Calculated properties

β-Si3N4(0001) with Cl and NH coverages of 6.0 and 6.0 nm⁻², reaction aniline → NHPh* + H* (by N-H scission, opening one of the surface's Si-N bonds), simulation cell cross-section 1.50 nm² / optB88-vdW//r2SCAN+rVV10 (remark: not checked against measurements) / reaction energy before product desorption, relative to the separated reactants: 0.84 eV
Ir(111) with 8.8 F per nm² on its terrace, etch step *IrF4 + *F → IrF5(g) (the Ir is an adatom, and takes F from the terrace), 1.02 nm² cell / RPBE//r2SCAN+rVV10 (remark: not checked against measurements; its electronic state is in doubt; the initial surface has a lower form) / reaction energy excluding product desorption: 0.28 eV
H/Si(100)-(2×1) at one H per dimer atom, reaction Si-H* + HfCpCl3 → Si-Cl* + HfH(C5H5)Cl2 (HfCpCl3 = trichloro(cyclopentadienyl)hafnium), simulation cell cross-section 1.18 nm² / r2SCAN+rVV10 (remark: not checked against measurements) / reaction energy before product desorption, relative to the separated reactants: 0.50 eV / overall energy change of reaction from isolated reactants to isolated products: 1.08 eV / desorption energy of the gaseous by-product: 0.58 eV
amorphous SiO2 surface with an OH density of 4.1 nm⁻², reaction O-H* + O-SiPh(OMe)2* → (O)2SiPh(OMe)* + MeOH (later ligand exchange; following O-H* + SiPh(OMe)3 → O-SiPh(OMe)2* + MeOH; the grafted Si is bonded to one O of the surface), periodic surface cell, 1.45 nm² / r2SCAN+rVV10 (remark: not checked against measurements; may be largely strain; one patch of a glass that a learned potential made) / reaction energy with products at infinite separation: 1.44 eV / surface reaction energy excluding product desorption: 0.98 eV / desorption energy of the gaseous product: 0.45 eV
detachment of CH3C(CH)CHC(CH2)CH3 from the Ru adatom of Ru(CH3C(CH)CHC(CH2)CH3)* on Ru(0001), with CH3C(CH)CHC(CH2)CH3 remaining on the surface / RPBE//rev-vdW-DF2 (remark: this method puts whole depositions too far uphill) / ΔE_r (each adsorbed species calculated separately): -0.19 eV
reaction AlH(dmap)* → Al(dmap)* + H* on Al-terminated θ-CuAl2(001), dmap: 1-dimethylamino-2-propoxide / r2SCAN+rVV10//rev-vdW-DF2 (remark: this method puts whole depositions too far uphill) / ΔE_r (each adsorbed species calculated separately): 0.52 eV
pristine W(110), reaction Hf(NO3)4 → HfN4O12* (with its ring open) at a full inhibitor layer of butanethiol (bound by BuSH → C4H9* + S* + ½ H2; 2.7 per nm²), simulation cell cross-section 1.48 nm² / optB88-vdW//r2SCAN+rVV10 (remark: not checked against measurements; a product has no bond to the surface, and might desorb; other bonds change too) / reaction energy before product desorption, relative to the separated reactants: -5.88 eV
glassy MgAl2O4, reaction Al-O + H2O → Al-OH + H-O of one molecule with one Al-O bond, attack on Al with 5 O ligands, at one bond of length 1.84 Å selected for a low TS, leaving O attached to 2 Al and 1 Mg at 94° and 141° relative to the bond / r2SCAN+rVV10 (remark: this method missed its lab check on reaction energies; a learned potential made the glass; other bonds change too; the search is unsure in glasses with a metal) / ΔE_rxn (vs. free molecule + empty glass, negative = favourable): -0.72 eV